First-principles data

PdAuIn2 (#123) | r2SCAN+rVV10 (remark: doubtful) | density of states within about 0.4 eV of the Fermi level: 0.248 states/eV per atom
MgLaY (#107), (100) surface, film 5.6 angstroms in thickness | HSEsol | density of states within about 0.2 eV of the Fermi level: 0.952 states/eV per atom
ordered BaSn0.5Ge0.5 (#11), neutral barium vacancy (next to 8 Ba, 3 Ge and 4 Sn), supercell of 32 atoms | BEEF-vdW | density of states within about 0.4 eV of the Fermi level: 0.393 states/eV per atom
calcium metavanadate (CaV2O6) (#15), (001) surface, film 11.1 angstroms in thickness | MS-PBEl | ionization energy: 6.86 eV
Cs2SrF4 (#139), thallium substitutional on cesium, substitution level 1/10 | HSE06 hybrid DFT | lattice constant a: 4.761 Å | lattice constant c: 14.94 Å | mean distance from the doped site to its nearest neighbour: 2.542 Å | change in volume per atom: -0.735 %
β-magnesium molybdate, cadmium substitutional on molybdenum (site 1 of 2), substitution level 1/4 | DFT (PBEsol) | substitution energy: 10.87 eV
MoCr (#221), (110) surface, film 6.3 angstroms in thickness | HSE06 hybrid DFT | density of states within about 0.2 eV of the Fermi level: 0.784 states/eV per atom
Cs3Rb2CuSb2 (#166) | HSE06 hybrid DFT | elastic constant C44: 4.09 GPa | Poisson's ratio (Hill average): 0.292 | longitudinal speed of sound in a polycrystal: 2.286 km/s | transverse speed of sound in a polycrystal: 1.238 km/s | elastic Debye temperature: 117.4 K
Ca2ZnGa6 (#12), (110) surface, film 10.1 angstroms in thickness | r2SCAN+D3(BJ) | density of states within about 0.2 eV of the Fermi level: 0.340 states/eV per atom
Cu2GeS3 (Fdd2), (010) surface, 11.2 Å film | HSE12s | electron affinity: 4.22 eV
Mg2Pd5PtB (I4mm) | r2SCAN meta-GGA | density of states within about 0.4 eV of the Fermi level: 0.467 states/eV per atom | energy of mixing from Mg2Pt6B and Mg2Pd6B in the Fm-3m structure: -11.18 meV/atom
Ca3YHf2As6 (#12), (010) surface, film 11.9 angstroms in thickness | HSE06 hybrid DFT | calculated band gap: 0.00 eV